Calculated properties

crystal  symmetry  case  theory  computed smallest direct gap [eV]  hole mass (harmonic mean over directions) [m_e]
rubidium calcium chloride  P4/mbm  with the lattice vectors of RbSrCl₃  HSE06  6.304  2.068